rMS-RPBEl predicts that CaMg2Hf9N3 [P-3m1] (remark: doubtful: it includes the strain energy of another functional's geometry) has an energy of mixing from MgHf3N and CaHf3N in the Pm-3m structure of 18.12 meV/atom.

optPBE-vdW gives Co₅RuGe₂Si [Amm2, #38] a net magnetic moment of 0.60 μB/atom.